D022 TiAl3 in I4/mmm, No. 139, substitutional Fe impurity at the Ti site (Fe_Ti), 1 out of 9
functional: HSE06
density of states within about 0.4 eV of the Fermi level: 0.310 states/eV per atom
spin polarisation near the Fermi level: -4.00 %
net spin moment of the cell: 3.616 μB
largest spin moment on one atom: 2.988 μB

SrMgCu10 in Pmmm, No. 47, neutral interstitial Cu (Cu_i), supercell of 24 atoms
functional: HSEsol
density of states within about 0.4 eV of the Fermi level: 0.270 states/eV per atom